Computed values

With DFT (r2SCAN), we obtain for the (111) MgCoGa₂ surface (Pnma, No. 62) (non-spin-polarized) an E_surf of 1.28 J/m^2.
With r2SCAN+rVV10, we obtain for Cs₂SnTeSe₂ (C2/m, No. 12) a ΔEf of -1.02 eV per atom.
Calculations on RhIn₂Sn (P4₂/mnm, No. 136) with r2SCAN+rVV10 yield a bulk elastic modulus of 88 GPa.
With r2SCAN+rVV10, we obtain for GeS2 (P42/nmc) a ΔEf of -0.37 eV per atom. Measurements on GeS2 (phase not stated) find a formation enthalpy of -125.4 kJ/mol (298 K).